Compound & Case & Method & Remark & Grafting energy per molecule from the vapour onto the ungrafted surface (favourable when negative) [eV] \\
\hline
bare WC(0001), ending in W & ordered monolayer of the carboxylic acid C5H10O2 (R-COOH → RCOO* + ½ H2, R = butyl), 5.47 molecules per nm², 2 per cell & r²SCAN+rVV10 on rev-vdW-DF2 geometries & not checked against measurements; a carboxylate has bent over, and binds through its carbon too & -2.42 \\